Simulation summary

Q: What does r2SCAN+rVV10 give for K2PtCl6-type ZrRb₂Cl₆?
A: The ratio of bulk modulus to shear modulus is 1.89, the longitudinal sound velocity is 3.15 km s⁻¹, the transverse acoustic velocity is 1.75 km s⁻¹, the v_m is 1.95 km s⁻¹, the characteristic Debye temperature Θ is 191 K and the theoretical minimum κ_L is 0.40 W/(m K).

Q: What does r2SCAN give for LiRbTeO₄ (space group I4̄, no. 82)?
A: The VB1–VB2 splitting is 0.00 eV.

Task: estimate the r2SCAN result for Mn3Ir (space group P4/mmm).
Answer: absorptive part ε_2 of the interband dielectric function averaged from 800 to 2500 nm 25

Task: estimate the r2SCAN result for Al₃PdZr₃Si₂ (space group P6̄2m, no. 189).
Answer: Im ε_inter at ħω = 0.5 eV 45, Im ε_inter at ħω = 0.75 eV 35, Im ε_inter at ħω = 1 eV 33, Im ε_inter at ħω = 1.25 eV 28, Im ε_inter at ħω = 1.5 eV 23 and Im ε_inter at ħω = 2 eV 24

Q: What does r2SCAN+rVV10 give for EuTeO₃I (space group P2₁/c, no. 14)?
A: The Te–O nearest-neighbor distance is 1.88 Å, the Eu–O nearest-neighbor distance is 2.35 Å and the Eu–I nearest-neighbor distance is 3.25 Å.

Task: estimate the r2SCAN result for CrMo₂V (space group F4̄3m, no. 216).
Answer: formation energy per atom 0.01 eV per atom

Task: estimate the r2SCAN result for NaCm₂F₈ (space group C2/m, no. 12).
Answer: energy of formation including the spin-orbit interaction -3.699 eV per atom and density of states at the Fermi level with spin-orbit coupling 0.66 per eV per atom

Task: estimate the r2SCAN result for Sc4NS3 (space group Cmmm).
Answer: DOS(E_F) 0.37 per eV per atom

Q: What does r2SCAN give for RuCr₂V (space group F4̄3m, no. 216) (remark: metallic, and in good metals electrons carry most of the heat)?
A: The ratio of bulk modulus to shear modulus is 1.63, the longitudinal sound velocity is 6.10 km s⁻¹, the transverse acoustic velocity is 3.54 km s⁻¹, the v_m is 3.93 km s⁻¹, the characteristic Debye temperature Θ is 494 K and the theoretical minimum κ_L is 1.3 W/(m K).

Q: What does r2SCAN+U give for V₅MgO₁₂ (space group P1, no. 1)?
A: The stiffness coefficient c24 is 4.0 GPa, the stiffness coefficient c25 is -5.1 GPa, the stiffness coefficient c26 is 8.8 GPa, the stiffness coefficient c34 is 3.5 GPa, the stiffness coefficient c35 is 12.5 GPa and the stiffness coefficient c36 is -3.9 GPa.

Q: What does r2SCAN give for YPt2Sn (space group P63/mmc)?
A: The λ_dip (reflectance) is 470 nm and the reflectance at the dip is 32 %.

Task: estimate the r2SCAN result for BaMg8Zn4 (space group I4/mmm) (remark: metallic, and in good metals electrons carry most of the heat).
Answer: ratio of bulk modulus to shear modulus 1.45, longitudinal sound velocity 4.86 km s⁻¹, transverse acoustic velocity 2.91 km s⁻¹, v_m 3.22 km s⁻¹, characteristic Debye temperature Θ 346 K and theoretical minimum κ_L 0.77 W/(m K)

Task: estimate the r2SCAN result for GaNi₂Y₅ (space group I4/mcm, no. 140).
Answer: mean atomic volume 23.7 Å3/atom

Q: What does r2SCAN give for Au₃Ag₂Sr (space group Cmcm, no. 63)?
A: The bare plasma frequency ω_pl is 4.17 eV, the root mean square (RMS) electron velocity on the Fermi surface is 6.77 ×10⁵ m/s, the ρ_0λ product is 20.6 ×10⁻¹⁶ Ω m², the minimum unscreened plasma frequency is 3.40 eV, the maximum Drude plasma frequency is 4.89 eV and the resistivity scaling figure of merit ρλ for the best axis is 16.2 ×10⁻¹⁶ Ω m².

Task: estimate the r2SCAN result for Ga₅Ir₂Sr₅ (space group C2/m, no. 12).
Answer: unscreened plasma energy of the conduction electrons 2.83 eV, lowest bare plasma energy over all polarisations 1.81 eV, energy of the lowest plasmon mode 11.24 eV, LSPR quality factor −ε′/ε″ (λ = 633 nm) 0.48, fraction of incident sunlight absorbed by an opaque specimen 40 % and light transmittance τ_v of a 10 nm layer 42 %

Q: What does r2SCAN give for LaAsO (space group P2₁/m, no. 11)?
A: The absorptive part ε_2 of the interband dielectric function averaged from 800 to 2500 nm is 9.5.

Task: estimate the r2SCAN+rVV10 result for TmCa₃Sb₃ (space group Cc, no. 9).
Answer: mean Bader charge on calcium atoms 1.38 e, mean Bader charge on thulium atoms 1.62 e and mean Bader charge on antimony atoms -1.92 e

Task: estimate the r2SCAN+U+rVV10 shifted to the HSE06 gap result for Ti₂KCl₇ (space group P2₁/m, no. 11).
Answer: static index of refraction (electronic only) 1.86, electronic contribution to the dielectric constant 3.46, n at 589 nm 1.92, Δn (long-wavelength limit) 0.106, optical anisotropy Δn (589 nm) 0.141 and Abbe number (ν_d) 16

Q: What does r2SCAN give for Pd₅Zr (space group Cmmm, no. 65)?
A: The principal component of the electric field gradient at the zirconium site is 1.30 ×10²¹ V/m², the electric field gradient asymmetry η at the zirconium nucleus is 0.48, the magnitude of the Zr quadrupole coupling constant is 5.55 MHz and the highest-frequency Zr NQR line is 1.60 MHz.

Q: What does r2SCAN give for BaNi5Ge2 (space group Immm)?
A: The bare plasma frequency ω_pl is 3.34 eV, the root mean square (RMS) electron velocity on the Fermi surface is 3.28 ×10⁵ m/s, the ρ_0λ product is 15.7 ×10⁻¹⁶ Ω m², the minimum unscreened plasma frequency is 2.89 eV, the maximum Drude plasma frequency is 3.84 eV and the resistivity scaling figure of merit ρλ for the best axis is 13.5 ×10⁻¹⁶ Ω m².

Task: estimate the r2SCAN+U result for WSrF₆ (space group R3̄, no. 148).
Answer: mean Bader charge on strontium atoms 1.77 e, mean Bader charge on tungsten atoms 2.77 e and mean Bader charge on fluorine atoms -0.76 e

Task: estimate the HSE06 result for C₆H₁₈N₂O₁₀Te₂V₂ (space group P2₁/c, no. 14).
Answer: calculated E_gap 4.32 eV

Q: What does r2SCAN+rVV10 give for AmRb₂Cl₅ (space group Pnma, no. 62)?
A: The magnitude of the spin contribution to the americium magnetic moment in the presence of SOC is 5.57 μ_B and the net spin moment with SOC is 5.83 μB per formula unit.

Task: estimate the r2SCAN result for Tl₂Ca₂N (space group P3̄m1, no. 164).
Answer: mean Bader charge on calcium atoms 1.37 e, mean Bader charge on thallium atoms -0.36 e and mean Bader charge on nitrogen atoms -2.02 e

Q: What does r2SCAN shifted to the HSE06 gap give for Ag₃As₂O₈ (space group P1, no. 1)?
A: The calculated absorption edge offset above E_g is 0.14 eV, the photon energy at which the direct absorption coefficient reaches 10 μm⁻¹ is 1.90 eV, the direct contribution to the absorption coefficient at 589 nm is 56 per μm and the ideal solar cell efficiency for a 0.5 μm thick absorber with direct absorption only is 24.1 %.

Q: What does r2SCAN shifted to the HSE06 gap give for CuGaF6 (space group R-3)?
A: The static index of refraction (electronic only) is 1.69, the electronic contribution to the dielectric constant is 2.85, the n at 589 nm is 1.74, the Δn (long-wavelength limit) is 0.022, the optical anisotropy Δn (589 nm) is 0.028 and the Abbe number (ν_d) is 16.

Task: estimate the r2SCAN result for Sc₄Ge₂O (space group I4/mmm, no. 139).
Answer: G-modulus 61.1 GPa, Young's modulus 153 GPa, transverse contraction ratio 0.25, ρ 4.46 g/cc, bulk modulus B 103 GPa and universal anisotropy index A^U 0.26

Q: What does r2SCAN+rVV10 give for AlZn₂CuTe₄ (space group I4̄2m, no. 121)?
A: The occupied Te 5s band centre relative to the VBM is -11.60 eV, the number of electrons in occupied 5p states per Te atom is 4.8 and the occupied Te 5p band centre relative to the VBM is -3.00 eV.

Q: What does r2SCAN give for CuBi₃O₆ (space group P2/m, no. 10)?
A: The electron DOS effective mass is 4.2 m0, the conduction band effective density of states N_c at 300 K is 2.2e+20 per cm³, the energy difference between the first and second conduction bands is 2.82 eV, the m_h* is 2.9 m0, the density of states effective mass of holes is 5.2 m0 and the 300 K effective density of valence-band states N_V is 3e+20 per cm³.

Q: What does r2SCAN give for MgP2O6 (space group C2/c)?
A: The bulk modulus B is 87 GPa.

Task: estimate the r2SCAN result for MoO₈P₂ (space group Pnma, no. 62).
Answer: average Bader volume of Mo 8.7 Å3, average Bader volume of P 2.8 Å3 and average Bader volume of O 15.3 Å3

Q: What does r2SCAN give for Gd₂CCl (space group R3̄m, no. 166)?
A: The reflectivity (450 nm) is 27 %, the reflectivity (550 nm) is 22 %, the reflectivity (633 nm) is 22 % and the reflectivity (650 nm) is 21 %.